First-principles data

[r2SCAN+rVV10] hydroxylated rutile SnO2(110) slab, 4.7 terminal OH and 4.7 μ-OH per nm², C atom (in CH3In; bonded to 3 H and In) of the adsorbed product of the step O-H* + O-InMe2* → (O)2InMe* + CH4 (earlier: InMe3 binds at O-H and loses Me as CH4), surface concentration Γ = 0.78 nm⁻² (remark: the product may have lower forms): bond length d(C-H) = 1.09 angstrom, bond length d(C-In) = 2.14 angstrom, Δz above the uppermost heavy atom of the adsorbate-free surface = 2.5 angstrom
[r2SCAN+rVV10] (2×2) adatom and rest-atom reconstruction of bare Si(111), C atom (bonded to 3 H and N; one of 2 alike) of intact adsorbed SiMe3(NMe2), surface concentration Γ = 0.65 nm⁻² (remark: the real surface's full reconstruction is left out): bond length d(C-H) = 1.09 angstrom, bond length d(C-N) = 1.49 angstrom, Δz above the uppermost heavy atom of the adsorbate-free surface = 2.3 angstrom